First-principles data

crystal & space group & system & functional & calculated min. direct gap [eV] & measured \\
\hline
hexagonal HSeY & P$\bar{6}$m2 & - & PBE0@PBE & 3.455 & - \\
Ruddlesden-Popper O$_4$Sr$_2$Ti & - & pressure: 8 GPa & DFT (PBEsol) & 2.163 & - \\
cooperite (PtS) & - & pressure: 10 GPa & HSE06@PBE & 1.750 & PtS (tetragonal, B17, P42/mmc): band gap = 0.64 eV (polycrystal, thermal gap, p-type) \\
tetragonal ordered AlP$_{0.75}$As$_{0.25}$ & P$\bar{4}$m2 & - & DFT-LDA & 1.368 & - \\